DFT results

Cd₂ZnS₃ (Imm2)
functional: a thermal average over PBEsol's bands (fitted to HSE06's)
electrons' conductivity mass on HSE06's bands: 0.190 mₑ

barium zincate (P3₁21)
functional: a thermal average over PBEsol's bands (fitted to HSE06's)
electrons' conductivity mass on HSE06's bands: 0.398 mₑ

Ag₂Cu₂TiS₄ (I4̄2m)
functional: a thermal average over PBEsol's bands (fitted to HSE06's, with spin-orbit coupling)
electrons' conductivity mass on HSE06's bands: 1.187 mₑ
holes' conductivity mass on HSE06's bands: 1.230 mₑ

Mg₂GaSbN₄ (Pc), carriers: electrons
functional: a thermal average over PBEsol's bands (fitted to HSE06's)
electrons' conductivity mass on HSE06's bands: 0.241 mₑ

Mg₃CdO₄ (Cmmm), carriers: electrons
functional: a thermal average over PBEsol's bands (fitted to HSE06's)
electrons' conductivity mass on HSE06's bands: 0.316 mₑ

Ba₂P₇Br (P2₁/m)
functional: a thermal average over PBEsol's bands (fitted to HSE06's)
electrons' conductivity mass on HSE06's bands: 0.745 mₑ
holes' conductivity mass on HSE06's bands: 0.633 mₑ

CdBeS2 (Pna21)
functional: a thermal average over PBEsol's bands (fitted to HSE06's)
electrons' conductivity mass on HSE06's bands: 0.302 mₑ

molybdenum diselenide (R3m)
functional: a thermal average over PBEsol's bands (fitted to HSE06's, with spin-orbit coupling)
electrons' conductivity mass on HSE06's bands: 0.508 mₑ

GaAlN₂ (P3m1)
functional: a thermal average over PBEsol's bands (fitted to HSE06's)
electrons' conductivity mass on HSE06's bands: 0.261 mₑ

AgMg2AlTe4 (I-42m), carriers: electrons
functional: a thermal average over PBEsol's bands (fitted to HSE06's)
electrons' conductivity mass on HSE06's bands: 0.182 mₑ

NaNbS₂ (P6₃/mmc), carriers: electrons
functional: a thermal average over PBEsol's bands (fitted to HSE06's)
electrons' conductivity mass on HSE06's bands: 0.619 mₑ

MgZnS2 (Pna21), carriers: electrons
functional: a thermal average over PBEsol's bands (fitted to HSE06's)
electrons' conductivity mass on HSE06's bands: 0.251 mₑ

Sr₃Ga₂As₄ (C2/c), carriers: electrons
functional: a thermal average over PBEsol's bands (fitted to HSE06's)
electrons' conductivity mass on HSE06's bands: 0.383 mₑ

PdSnS (P2₁3)
functional: a thermal average over PBEsol's bands (fitted to HSE06's, with spin-orbit coupling)
electrons' conductivity mass on HSE06's bands: 1.050 mₑ
holes' conductivity mass on HSE06's bands: 0.417 mₑ

AlSbO₃ (R3m)
functional: a thermal average over PBEsol's bands (fitted to HSE06's, with spin-orbit coupling)
electrons' conductivity mass on HSE06's bands: 0.443 mₑ

CdAlAsSe (R3m), carriers: electrons
functional: a thermal average over PBEsol's bands (fitted to HSE06's)
electrons' conductivity mass on HSE06's bands: 0.136 mₑ

TbZnPO (P4/nmm)
functional: a thermal average over PBEsol's bands (fitted to HSE06's)
electrons' conductivity mass on HSE06's bands: 0.431 mₑ

CuMg₂AlSe₄ (I4̄), carriers: electrons
functional: a thermal average over PBEsol's bands (fitted to HSE06's)
electrons' conductivity mass on HSE06's bands: 0.197 mₑ

tungstenite (tungsten disulfide) (P6₃/mmc)
functional: a thermal average over PBEsol's bands (fitted to HSE06's, with spin-orbit coupling)
electrons' conductivity mass on HSE06's bands: 0.549 mₑ

AgZn₂InTe₄ (I4̄2m)
functional: a thermal average over PBEsol's bands (fitted to HSE06's, with spin-orbit coupling)
electrons' conductivity mass on HSE06's bands: 0.113 mₑ

Sr₃CaO₄ (Pm3̄m)
functional: a thermal average over PBEsol's bands (fitted to HSE06's)
electrons' conductivity mass on HSE06's bands: 0.560 mₑ

2H-molybdenum disulfide
functional: a thermal average over PBEsol's bands (fitted to HSE06's, with spin-orbit coupling)
electrons' conductivity mass on HSE06's bands: 0.634 mₑ

Al₂SbAs (P4̄m2)
functional: a thermal average over PBEsol's bands (fitted to HSE06's)
electrons' conductivity mass on HSE06's bands: 0.221 mₑ

CsSmO₂ (P6₃/mmc)
functional: a thermal average over PBEsol's bands (fitted to HSE06's)
electrons' conductivity mass on HSE06's bands: 0.501 mₑ